Computed values

At the r2SCAN ΔSCF on r2SCAN+rVV10 geometries level, a Ru atom (bonded to 7 C, and to 2 Al and 2 Ru of the surface) of intact adsorbed Ru(EtCp)2 on pristine RuAl(110) (coverage 1.00 per nm²) (remark: its lab check passed, but had no case like this; partly dissociated, with a bond stretched by over 18%; at best metastable, as a reacted form is lower; less sure for a transition metal in a compound) shows a binding energy offset of the ruthenium 3d5/2 photoemission peak from the substrate's own peak of 1.01 eV, a ΔBE_initial(Ru 3d5/2) vs. substrate peak of 1.03 eV and a final-state relaxation term in BE(Ru 3d5/2) − BE(substrate Ru 3d5/2) of -0.02 eV.